According to r²SCAN, the (310) surface plane of orthorhombic AgP3Si2 (space group Cmc21) (remark: may be polar) has a surface formation energy of 0.6 J m⁻².
According to r²SCAN, the (015) surface of Li4La3Pt4 (space group Immm) has a surface formation energy of 0.9 J m⁻².
According to PBEsol, the (211) surface plane of cubic AlRh4Zn3 (space group Im-3m) has a surface formation energy of 2.4 J m⁻².
At the r²SCAN level, the (301) surface plane of tetragonal C13PSi12 (space group I-4) shows a surface formation energy of 3.2 J m⁻².
At the r²SCAN level, the (10-11) surface of Sr2PtInGaAs3 (space group P3m1) shows a surface formation energy of 0.8 J m⁻².
According to r2SCAN+rVV10, the (110) surface plane of α-tin selenide has a surface formation energy of 0.4 J m⁻².
At the r2SCAN+rVV10 level, the (21-1) surface plane of triclinic Ag3F10NO (space group P1) shows a surface formation energy of 0.3 J m⁻².
According to r²SCAN, the (10-13) surface plane of trigonal B3BeSSc3 (space group P3m1) has a surface formation energy of 1.6 J m⁻².
According to r²SCAN, the (201) surface of SrCa2PbSe3S (space group P4/mmm) has a surface formation energy of 0.5 J m⁻².
At the r²SCAN level, the (110) surface plane of monoclinic Bi2O12Sr2Ti3Zn (space group C2) shows a surface formation energy of 1.0 J m⁻².
According to r²SCAN, the (111) surface of Ru2B (space group P42/mnm) has a surface formation energy of 1.8 J m⁻².
According to r²SCAN, the (123) surface plane of tetragonal H4LiY (space group I41/a) has a surface formation energy of 0.7 J m⁻².
According to r²SCAN, the (10-12) surface plane of hexagonal B6MoTiV (space group P6mm) has a surface formation energy of 2.5 J m⁻².
At the r2SCAN+rVV10 level, the (112) surface of Mg4CuAg3Sb4 (space group I-4c2) (remark: may be polar) shows a surface formation energy of 0.8 J m⁻².
At the r²SCAN level, the (112) surface plane of cubic beryllium molybdate (BeMoO4) (space group F-43m) shows a surface formation energy of 0.3 J m⁻².
According to r²SCAN, the (0001) surface plane of hexagonal B4NbY (space group P6/mmm) has a surface formation energy of 2.8 J m⁻².
At the r2SCAN+rVV10 level, the (310) surface plane of orthorhombic nitryl fluoride (NO2F) (space group Cmcm) shows a surface formation energy of 0.1 J m⁻².
According to r2SCAN+rVV10, the (22-1) surface of Cs2TlAs3P4 (space group Cc) has a surface formation energy of 0.2 J m⁻².
According to r2SCAN+rVV10, the (107) surface plane of tetragonal Ag3Au2 (space group I4/mmm) has a surface formation energy of 1.3 J m⁻².
According to r²SCAN, the (114) surface of MgPd4Al3 (space group I4/mmm) has a surface formation energy of 1.3 J m⁻².
At the r²SCAN level, the (100) surface plane of orthorhombic calcium orthostannate (Ca2SnO4) (space group Pbca) shows a surface formation energy of 1.2 J m⁻².
At the r²SCAN level, the (001) surface of Cu4B9Se9 (space group P-1) shows a surface formation energy of 0.1 J m⁻².
According to r²SCAN, the (10-10) surface of GaF3 (space group R-3c) has a surface formation energy of 0.9 J m⁻².
At the r²SCAN level, the (107) surface of Sr6CaBi2F10 (space group I4/mmm) shows a surface formation energy of 0.6 J m⁻².
At the r²SCAN level, the (041) surface plane of orthorhombic NiRh2Y3 (space group Cmcm) (spin-paired calculation) shows a surface formation energy of 1.2 J m⁻².
According to r2SCAN+rVV10, the (310) surface plane of monoclinic GaInSe3 (space group Cm) has a surface formation energy of 0.5 J m⁻².
According to r²SCAN, the (11-1) surface plane of monoclinic chromium tantalate (CrTaO4) (space group P2/c) has a surface formation energy of 1.3 J m⁻².
According to r2SCAN+rVV10, the (20-1) surface plane of triclinic nitrosonium hexafluorophosphate ((NO)(PF6)) (space group P-1) has a surface formation energy of 0.2 J m⁻².
According to r²SCAN, the (116) surface of YB2C2 (space group I4/mcm) has a surface formation energy of 1.8 J m⁻².
According to r²SCAN, the (21-30) surface plane of hexagonal Au5K (space group P6/mmm) has a surface formation energy of 0.8 J m⁻².
At the r²SCAN level, the (100) surface plane of monoclinic Bi2CaO4 (space group C2/m) shows a surface formation energy of 0.1 J m⁻².
At the r²SCAN level, the (100) surface plane of cubic CaO2Sc (space group Fd-3m) shows a surface formation energy of 0.8 J m⁻².